Simulation summary

Crystal	Space group	Theory	Result
InGa7As8	F-43m	r²SCAN	temperature coefficient of the conduction band edge at room temperature (fixed lattice) -0.08 meV/K; zero-point renormalization of the conduction band minimum at fixed lattice parameters -11 meV; CB edge energy shift ΔE$_{c}$ at room temperature excluding lattice expansion -29 meV
monoclinic W$_{2}$SeS$_{3}$	Pm, No. 6	r²SCAN	temperature coefficient of the conduction band edge at room temperature (fixed lattice) -0.18 meV/K; zero-point renormalization of the conduction band minimum at fixed lattice parameters -29 meV; CB edge energy shift ΔE$_{c}$ at room temperature excluding lattice expansion -64 meV
tetragonal Ag$_{2}$AlBS$_{4}$	I-4, No. 82	r²SCAN	temperature coefficient of the conduction band edge at room temperature (fixed lattice) -0.18 meV/K; zero-point renormalization of the conduction band minimum at fixed lattice parameters -50 meV; CB edge energy shift ΔE$_{c}$ at room temperature excluding lattice expansion -84 meV
half-Heusler TiRhSb	-	r²SCAN	temperature derivative of the valence band maximum energy at room temperature without thermal expansion 0.11 meV/K; zero-point renormalization of the valence band maximum at fixed lattice parameters 22 meV; valence band edge shift at room temperature (fixed lattice) 43 meV
cubic Mg$_{3}$CdSe$_{4}$	P-43m, No. 215	r²SCAN	temperature coefficient of the conduction band edge at room temperature (fixed lattice) -0.28 meV/K; zero-point renormalization of the conduction band minimum at fixed lattice parameters -42 meV; CB edge energy shift ΔE$_{c}$ at room temperature excluding lattice expansion -106 meV
cubic CaF$_{2}$	Fm-3m, No. 225	r²SCAN	temperature coefficient of the conduction band edge at room temperature (fixed lattice) -0.50 meV/K; zero-point renormalization of the conduction band minimum at fixed lattice parameters -259 meV; CB edge energy shift ΔE$_{c}$ at room temperature excluding lattice expansion -332 meV
monoclinic Ga$_{7}$BN$_{8}$	Cm, No. 8	r²SCAN	temperature derivative of the valence band maximum energy at room temperature without thermal expansion 0.12 meV/K; zero-point renormalization of the valence band maximum at fixed lattice parameters 118 meV; valence band edge shift at room temperature (fixed lattice) 137 meV
Mg2C3	Pnnm	r²SCAN	temperature coefficient of the conduction band edge at room temperature (fixed lattice) -0.16 meV/K; zero-point renormalization of the conduction band minimum at fixed lattice parameters -135 meV; CB edge energy shift ΔE$_{c}$ at room temperature excluding lattice expansion -156 meV
MgB7	Imma	r²SCAN	temperature derivative of the valence band maximum energy at room temperature without thermal expansion 0.24 meV/K; zero-point renormalization of the valence band maximum at fixed lattice parameters 144 meV; valence band edge shift at room temperature (fixed lattice) 187 meV
monoclinic SiCl$_{3}$	C2/m, No. 12	r²SCAN	temperature derivative of the valence band maximum energy at room temperature without thermal expansion 0.32 meV/K; zero-point renormalization of the valence band maximum at fixed lattice parameters 203 meV; valence band edge shift at room temperature (fixed lattice) 260 meV
monoclinic AgInTeSe	Cc, No. 9	r²SCAN	temperature derivative of the valence band maximum energy at room temperature without thermal expansion -0.07 meV/K; zero-point renormalization of the valence band maximum at fixed lattice parameters 10 meV; valence band edge shift at room temperature (fixed lattice) -14 meV
CuAu-ordered CuInS$_{2}$	-	r²SCAN	temperature derivative of the valence band maximum energy at room temperature without thermal expansion -0.02 meV/K; zero-point renormalization of the valence band maximum at fixed lattice parameters 14 meV; valence band edge shift at room temperature (fixed lattice) 6 meV
rhombohedral HgP$_{2}$	R3m, No. 160	r²SCAN	temperature derivative of the valence band maximum energy at room temperature without thermal expansion 0.49 meV/K; zero-point renormalization of the valence band maximum at fixed lattice parameters 18 meV; valence band edge shift at room temperature (fixed lattice) 151 meV
cubic GaAl$_{3}$P$_{4}$	P-43m, No. 215	r²SCAN	temperature coefficient of the conduction band edge at room temperature (fixed lattice) -0.15 meV/K; zero-point renormalization of the conduction band minimum at fixed lattice parameters -41 meV; CB edge energy shift ΔE$_{c}$ at room temperature excluding lattice expansion -67 meV
hexagonal Ba$_{3}$(BO$_{3}$)As	P6$_{3}$/mmc, No. 194	r²SCAN	temperature coefficient of the conduction band edge at room temperature (fixed lattice) -0.18 meV/K; zero-point renormalization of the conduction band minimum at fixed lattice parameters -82 meV; CB edge energy shift ΔE$_{c}$ at room temperature excluding lattice expansion -112 meV
double perovskite Ba$_{2}$InTaO$_{6}$	-	r²SCAN	temperature coefficient of the conduction band edge at room temperature (fixed lattice) -0.45 meV/K; zero-point renormalization of the conduction band minimum at fixed lattice parameters -330 meV; CB edge energy shift ΔE$_{c}$ at room temperature excluding lattice expansion -408 meV
orthorhombic CaSc$_{2}$O$_{4}$	Pnma, No. 62	r²SCAN	temperature coefficient of the conduction band edge at room temperature (fixed lattice) -0.13 meV/K; zero-point renormalization of the conduction band minimum at fixed lattice parameters -205 meV; CB edge energy shift ΔE$_{c}$ at room temperature excluding lattice expansion -219 meV
benitoite-type BaSi$_{4}$O$_{9}$	-	r²SCAN	temperature coefficient of the conduction band edge at room temperature (fixed lattice) -0.28 meV/K; zero-point renormalization of the conduction band minimum at fixed lattice parameters -221 meV; CB edge energy shift ΔE$_{c}$ at room temperature excluding lattice expansion -269 meV
rhombohedral La$_{6}$MoO$_{12}$	R-3, No. 148	r²SCAN	temperature derivative of the valence band maximum energy at room temperature without thermal expansion 0.60 meV/K; zero-point renormalization of the valence band maximum at fixed lattice parameters 351 meV; valence band edge shift at room temperature (fixed lattice) 462 meV
B-Nb$_{2}$O$_{5}$	-	r²SCAN	temperature derivative of the valence band maximum energy at room temperature without thermal expansion 0.37 meV/K; zero-point renormalization of the valence band maximum at fixed lattice parameters 296 meV; valence band edge shift at room temperature (fixed lattice) 360 meV
zinc-blende BeS	F-43m	r²SCAN	temperature coefficient of the conduction band edge at room temperature (fixed lattice) -0.13 meV/K; zero-point renormalization of the conduction band minimum at fixed lattice parameters -97 meV; CB edge energy shift ΔE$_{c}$ at room temperature excluding lattice expansion -114 meV
3R-MoS$_{2}$	-	r²SCAN	temperature derivative of the valence band maximum energy at room temperature without thermal expansion 0.00 meV/K; zero-point renormalization of the valence band maximum at fixed lattice parameters 2 meV; valence band edge shift at room temperature (fixed lattice) 2 meV
Cu2Ga2TeS3	C2	r²SCAN	temperature coefficient of the conduction band edge at room temperature (fixed lattice) -0.17 meV/K; zero-point renormalization of the conduction band minimum at fixed lattice parameters -31 meV; CB edge energy shift ΔE$_{c}$ at room temperature excluding lattice expansion -67 meV
rhombohedral MgCdSe$_{2}$	R3m, No. 160	r²SCAN	temperature coefficient of the conduction band edge at room temperature (fixed lattice) -0.24 meV/K; zero-point renormalization of the conduction band minimum at fixed lattice parameters -32 meV; CB edge energy shift ΔE$_{c}$ at room temperature excluding lattice expansion -91 meV
YAl7N8	Cm	r²SCAN	temperature coefficient of the conduction band edge at room temperature (fixed lattice) -0.25 meV/K; zero-point renormalization of the conduction band minimum at fixed lattice parameters -156 meV; CB edge energy shift ΔE$_{c}$ at room temperature excluding lattice expansion -193 meV
orthorhombic MgZnSe$_{2}$	Pmc2$_{1}$, No. 26	r²SCAN	temperature derivative of the valence band maximum energy at room temperature without thermal expansion 0.32 meV/K; zero-point renormalization of the valence band maximum at fixed lattice parameters 63 meV; valence band edge shift at room temperature (fixed lattice) 133 meV
triclinic TeSe	P1, No. 1	r²SCAN	temperature coefficient of the conduction band edge at room temperature (fixed lattice) -0.27 meV/K; zero-point renormalization of the conduction band minimum at fixed lattice parameters -23 meV; CB edge energy shift ΔE$_{c}$ at room temperature excluding lattice expansion -87 meV
delafossite CuAlO$_{2}$	R-3m, No. 166	r²SCAN	temperature coefficient of the conduction band edge at room temperature (fixed lattice) -0.34 meV/K; zero-point renormalization of the conduction band minimum at fixed lattice parameters -142 meV; CB edge energy shift ΔE$_{c}$ at room temperature excluding lattice expansion -208 meV
wurtzite SiC	-	r²SCAN	temperature derivative of the valence band maximum energy at room temperature without thermal expansion 0.11 meV/K; zero-point renormalization of the valence band maximum at fixed lattice parameters 104 meV; valence band edge shift at room temperature (fixed lattice) 120 meV
monoclinic ScGa$_{3}$N$_{4}$	Cm, No. 8	r²SCAN	temperature derivative of the valence band maximum energy at room temperature without thermal expansion 0.24 meV/K; zero-point renormalization of the valence band maximum at fixed lattice parameters 138 meV; valence band edge shift at room temperature (fixed lattice) 183 meV
chalcopyrite CuGaS2	I-42d	r²SCAN	temperature derivative of the valence band maximum energy at room temperature without thermal expansion -0.01 meV/K; zero-point renormalization of the valence band maximum at fixed lattice parameters 19 meV; valence band edge shift at room temperature (fixed lattice) 12 meV
double perovskite La$_{2}$ZnPtO$_{6}$	-	r²SCAN	temperature coefficient of the conduction band edge at room temperature (fixed lattice) -0.37 meV/K; zero-point renormalization of the conduction band minimum at fixed lattice parameters -197 meV; CB edge energy shift ΔE$_{c}$ at room temperature excluding lattice expansion -256 meV